DFT results

## gas-phase reaction SeHF → Se + HF
transition-state theory on r²SCAN-D4//PBE0-D3(BJ) results
remark: not checked against measurements; the products need a change of spin
log10 of the high-pressure-limit rate constant in s⁻¹ at 200 °C: -7.5
log10 of the high-pressure-limit rate constant in s⁻¹ at 300 °C: -3.8
log10 of the high-pressure-limit rate constant in s⁻¹ at 400 °C: -1.3

## gas-phase reaction TeH(SMe) → Te + MeSH
transition-state theory on ωB97M(2)//PBE0-D3(BJ) results
remark: not checked against measurements; the products need a change of spin
log10 of the high-pressure-limit rate constant in s⁻¹ at 200 °C: -1.3
log10 of the high-pressure-limit rate constant in s⁻¹ at 300 °C: 1.2
log10 of the high-pressure-limit rate constant in s⁻¹ at 400 °C: 3.0

## gas-phase reaction TiCl3(OEt) → TiCl3(OH) + C2H4
transition-state theory on r²SCAN-D4//PBE0-D3(BJ) results
remark: not checked against measurements
log10 of the high-pressure-limit rate constant in s⁻¹ at 200 °C: -11.3
log10 of the high-pressure-limit rate constant in s⁻¹ at 300 °C: -6.9
log10 of the high-pressure-limit rate constant in s⁻¹ at 400 °C: -3.7

## gas-phase reaction TiH(OiPr)3 → Ti(OiPr)2 + iPrOH
transition-state theory on r²SCAN-D4//PBE0-D3(BJ) results
remark: not checked against measurements; the saddle lies below the separated products; the program warned about an electronic state; the products need a change of spin
log10 of the high-pressure-limit rate constant in s⁻¹ at 200 °C: -14.2
log10 of the high-pressure-limit rate constant in s⁻¹ at 300 °C: -9.4
log10 of the high-pressure-limit rate constant in s⁻¹ at 400 °C: -6.0

## the gas-phase reaction SiH2I2 → SiI2 + H2
transition-state theory on ωB97M(2)//PBE0-D3(BJ) results
remark: not checked against measurements
log10 of the high-pressure-limit rate constant in s⁻¹ at 200 °C: -16.6
log10 of the high-pressure-limit rate constant in s⁻¹ at 300 °C: -11.3
log10 of the high-pressure-limit rate constant in s⁻¹ at 400 °C: -7.6

## gas-phase reaction InH2(iBu) → InH3 + Me2C=CH2
transition-state theory on PBE0-D3(BJ) results
remark: not checked against measurements
log10 of the high-pressure-limit rate constant in s⁻¹ at 200 °C: -1.1
log10 of the high-pressure-limit rate constant in s⁻¹ at 300 °C: 1.4
log10 of the high-pressure-limit rate constant in s⁻¹ at 400 °C: 3.1

## the gas-phase reaction SnMe3(vinyl) → SnHMe3 + C2H2
transition-state theory on PBE0-D3(BJ) results
remark: not checked against measurements
log10 of the high-pressure-limit rate constant in s⁻¹ at 200 °C: -22.0
log10 of the high-pressure-limit rate constant in s⁻¹ at 300 °C: -15.8
log10 of the high-pressure-limit rate constant in s⁻¹ at 400 °C: -11.4

## gas-phase reaction Si(OEt)4 → Si(OH)(OEt)3 + C2H4
transition-state theory on r²SCAN-D4//PBE0-D3(BJ) results
remark: not checked against measurements
log10 of the high-pressure-limit rate constant in s⁻¹ at 200 °C: -12.9
log10 of the high-pressure-limit rate constant in s⁻¹ at 300 °C: -8.1
log10 of the high-pressure-limit rate constant in s⁻¹ at 400 °C: -4.7

## gas-phase reaction SiF3(NHtBu) → SiF3(NH2) + Me2C=CH2
transition-state theory on ωB97M(2)//PBE0-D3(BJ) results
remark: not checked against measurements
log10 of the high-pressure-limit rate constant in s⁻¹ at 200 °C: -18.1
log10 of the high-pressure-limit rate constant in s⁻¹ at 300 °C: -12.5
log10 of the high-pressure-limit rate constant in s⁻¹ at 400 °C: -8.6

## gas-phase reaction SiH3(OEt) → SiH4 + MeCHO
transition-state theory on r²SCAN-D4//PBE0-D3(BJ) results
remark: not checked against measurements
log10 of the high-pressure-limit rate constant in s⁻¹ at 200 °C: -17.5
log10 of the high-pressure-limit rate constant in s⁻¹ at 300 °C: -12.1
log10 of the high-pressure-limit rate constant in s⁻¹ at 400 °C: -8.3

## gas-phase reaction Ti(OMe)3(OiPr) → TiH(OMe)3 + Me2CO
transition-state theory on ωB97M-V//PBE0-D3(BJ) results
remark: not checked against measurements; the saddle lies below the separated products
log10 of the high-pressure-limit rate constant in s⁻¹ at 200 °C: -7.7
log10 of the high-pressure-limit rate constant in s⁻¹ at 300 °C: -4.0
log10 of the high-pressure-limit rate constant in s⁻¹ at 400 °C: -1.4

## gas-phase reaction SnH3(NHMe) → SnH2 + MeNH2
transition-state theory on r²SCAN-D4//PBE0-D3(BJ) results
remark: not checked against measurements
log10 of the high-pressure-limit rate constant in s⁻¹ at 200 °C: -6.1
log10 of the high-pressure-limit rate constant in s⁻¹ at 300 °C: -2.7
log10 of the high-pressure-limit rate constant in s⁻¹ at 400 °C: -0.3

## gas-phase reaction NbHCl4 → NbCl3 + HCl
transition-state theory on ωB97M(2)//ωB97M-V results
remark: not checked against measurements; the products need a change of spin
log10 of the high-pressure-limit rate constant in s⁻¹ at 200 °C: -5.4
log10 of the high-pressure-limit rate constant in s⁻¹ at 300 °C: -2.0
log10 of the high-pressure-limit rate constant in s⁻¹ at 400 °C: 0.4

## gas-phase reaction GeMe3(NEtMe) → GeHMe3 + MeN=CHMe
transition-state theory on r²SCAN-D4//PBE0-D3(BJ) results
remark: not checked against measurements
log10 of the high-pressure-limit rate constant in s⁻¹ at 200 °C: -19.2
log10 of the high-pressure-limit rate constant in s⁻¹ at 300 °C: -13.5
log10 of the high-pressure-limit rate constant in s⁻¹ at 400 °C: -9.4

## gas-phase reaction Sr(OiPr)2 → SrH(OiPr) + Me2CO
transition-state theory on PBE0-D3(BJ)//ωB97M-V results
remark: not checked against measurements; the saddle lies below the separated products
log10 of the high-pressure-limit rate constant in s⁻¹ at 200 °C: -3.9
log10 of the high-pressure-limit rate constant in s⁻¹ at 300 °C: 0.2
log10 of the high-pressure-limit rate constant in s⁻¹ at 400 °C: 3.1

## gas-phase reaction Nb(NtBu)(OtBu)3 → Nb(NtBu)(OH)(OtBu)2 + Me2C=CH2
transition-state theory on ωB97M-V//PBE0-D3(BJ) results
remark: not checked against measurements
log10 of the high-pressure-limit rate constant in s⁻¹ at 200 °C: -12.9
log10 of the high-pressure-limit rate constant in s⁻¹ at 300 °C: -8.2
log10 of the high-pressure-limit rate constant in s⁻¹ at 400 °C: -4.8

## gas-phase reaction PH2(CF3) → PH + CHF3
transition-state theory on ωB97M(2)//ωB97M-V results
remark: not checked against measurements; the program warned about an electronic state; the products need a change of spin
log10 of the high-pressure-limit rate constant in s⁻¹ at 200 °C: -20.5
log10 of the high-pressure-limit rate constant in s⁻¹ at 300 °C: -14.5
log10 of the high-pressure-limit rate constant in s⁻¹ at 400 °C: -10.4

## the gas-phase reaction B(iBu)3 → BH(iBu)2 + Me2C=CH2
transition-state theory on CCSD(T)//ωB97M-V results
remark: not checked against measurements
log10 of the high-pressure-limit rate constant in s⁻¹ at 200 °C: -0.2
log10 of the high-pressure-limit rate constant in s⁻¹ at 300 °C: 2.2
log10 of the high-pressure-limit rate constant in s⁻¹ at 400 °C: 3.8

## the gas-phase reaction SbH2(NHMe) → SbH + MeNH2
transition-state theory on ωB97M(2)//PBE0-D3(BJ) results
remark: not checked against measurements; the products need a change of spin
log10 of the high-pressure-limit rate constant in s⁻¹ at 200 °C: -7.0
log10 of the high-pressure-limit rate constant in s⁻¹ at 300 °C: -3.5
log10 of the high-pressure-limit rate constant in s⁻¹ at 400 °C: -1.0

## gas-phase reaction SiH3(NiPr2) → SiH(NiPr2) + H2
transition-state theory on CCSD(T)//PBE0-D3(BJ) results
remark: not checked against measurements
log10 of the high-pressure-limit rate constant in s⁻¹ at 200 °C: -15.1
log10 of the high-pressure-limit rate constant in s⁻¹ at 300 °C: -10.1
log10 of the high-pressure-limit rate constant in s⁻¹ at 400 °C: -6.6

## gas-phase reaction HfEt(NMe2)3 → HfH(NMe2)3 + C2H4
transition-state theory on CCSD(T)//PBE0-D3(BJ) results
remark: not checked against measurements
log10 of the high-pressure-limit rate constant in s⁻¹ at 200 °C: -3.9
log10 of the high-pressure-limit rate constant in s⁻¹ at 300 °C: -1.0
log10 of the high-pressure-limit rate constant in s⁻¹ at 400 °C: 1.1

## gas-phase reaction SiMe3(NEt2) → SiHMe3 + EtN=CHMe
transition-state theory on ωB97M-V//PBE0-D3(BJ) results
remark: not checked against measurements
log10 of the high-pressure-limit rate constant in s⁻¹ at 200 °C: -24.4
log10 of the high-pressure-limit rate constant in s⁻¹ at 300 °C: -17.9
log10 of the high-pressure-limit rate constant in s⁻¹ at 400 °C: -13.3

## gas-phase reaction BiH2(NEtMe) → BiH2(NHMe) + C2H4
transition-state theory on CCSD(T)//PBE0-D3(BJ) results
remark: not checked against measurements
log10 of the high-pressure-limit rate constant in s⁻¹ at 200 °C: -14.3
log10 of the high-pressure-limit rate constant in s⁻¹ at 300 °C: -9.4
log10 of the high-pressure-limit rate constant in s⁻¹ at 400 °C: -6.0

## gas-phase reaction Zr(NMe2)3(NEt2) → Zr(NHEt)(NMe2)3 + C2H4
transition-state theory on CCSD(T)//PBE0-D3(BJ) results
remark: not checked against measurements
log10 of the high-pressure-limit rate constant in s⁻¹ at 200 °C: -17.0
log10 of the high-pressure-limit rate constant in s⁻¹ at 300 °C: -11.7
log10 of the high-pressure-limit rate constant in s⁻¹ at 400 °C: -7.9